Calculated properties

| Crystal | Case | Theory | Remark | Result |
|---|---|---|---|---|
| fluorinated α-Al2O3(1-102), with 8.2 terminal F and 8.2 bridging F per nm² | band of the Al-F stretch of F bonded to Al (mixed with the motion of the slab's own bonds; the higher in wavenumber of 2 such; one mode per cell), simulation cell of 1.2 nm² | r²SCAN+rVV10 | not checked against measurements | IR intensity per cell with the field normal to the surface 610 km/mol |
| InGaZnO$_{4}$ quenched into the amorphous state at 3 K ps⁻¹ | O atom (neighbours Ga at 1.90 Å (which has 4 O), Zn at 1.99 Å (4 O), Zn at 2.19 Å (5 O), In at 2.25 Å (6 O)), defect-free, melt-quenched sample 2 | r²SCAN ΔSCF | not checked against measurements; a learned potential made the glass | O 1s BE shift vs. mean O BE of the defect-free film 0.45 eV |
| dissociation of adsorbed CH$_{3}$NH into adsorbed CH$_{3}$N and H on Co(0001) | - | harmonic transition-state theory on optB88-vdW//rev-vdW-DF2 | the same calculation in rev-vdW-DF2 missed its lab check on barriers | 200 °C forward rate constant, log10(k/s⁻¹) 8.3; 300 °C forward rate constant, log10(k/s⁻¹) 9.2; 400 °C forward rate constant, log10(k/s⁻¹) 9.8; log10 of the reverse rate constant in s⁻¹ at 300 °C, per site at unit coverages 2.9 |
| a-InGaZnO (In:Ga:Zn = 2:1:1) | O atom (bonded to 2 In, 1 Ga and 1 Zn; 2.53 Å from the defect) at interstitial H (charge -1; as H on metal; nearest metals Ga at 1.8 Å, In at 2.1 Å, Zn at 2.6 Å, Zn at 2.7 Å and In at 3.0 Å) | LAK on r²SCAN geometries | such values missed their lab check; a learned potential made the glass; usually not the lowest form at this charge | ¹⁷O C_Q -1.42 MHz |